DFT results

compound & space group & case & theory & remark & result \\
\hline
α-aluminum oxide & - & substitutional Cd on the Al site (CdAl), in its lowest form at each charge & r2SCAN meta-GGA & the supercell may bias an open shell's anisotropy; not checked against measurements & slope of the defect formation energy versus biaxial strain in the (001) plane (tensile positive) for charge state 0 -311 meV/%; minimum ∂E_form/∂ε over orientations, uniaxial tension along [100] with lateral relaxation, charge state 0 -130 meV/%; maximum ∂E_form/∂ε over orientations, uniaxial tension along [100] with lateral relaxation, charge state 0 -90 meV/% \\
amorphous mixed oxide of indium, gallium and zinc in the atomic proportions 2:1:1 & - & O atom (bonded to 2 In and 2 Zn; 2.44 Å from the defect) at an O vacancy (charge +2; the missing O was bonded to 2 In, 1 Ga and 1 Zn; nearest metals Zn at 2.2 Å, Ga at 2.4 Å, In at 2.4 Å, In at 2.6 Å and Zn at 3.5 Å) & LAK on r2SCAN geometries & such values missed their lab check; a learned potential made the glass & ¹⁷O C_Q 2.12 MHz \\
amorphous HfO2 with 6.7 OH per nm² & - & reaction O-H* + Ru(EtCp)2 → O-Ru(EtCp)* + EtCpH (Ru(EtCp)2 = bis(ethylcyclopentadienyl)ruthenium) at a full inhibitor layer of butylphosphonic acid (bound by BuPO3H2 + OH* → PC4H10O3* + H2O; 3.3 per nm²), less one molecule per cell,, 1.19 nm² cell & rev-vdW-DF2//r2SCAN+rVV10 & not checked against measurements; one patch of a glass that a learned potential made & reaction energy to the adsorbed products, relative to the separated reactants 0.72 eV; reaction energy from the separated reactants to the separated products 1.30 eV \\
orthorhombic titanium disilicide (TiSi2) & No. 70 & substitutional Ta on the Ti site (TaTi), rich limits set by the pure elements or spontaneous vacancies, ignoring other compounds & PBEsol on r2SCAN geometries & not checked against measurements & Ta impurity formation energy in the Ti-rich limit, referenced to bulk Ta 0.16 eV; Ta impurity formation energy in the Si-rich limit, referenced to bulk Ta -1.85 eV \\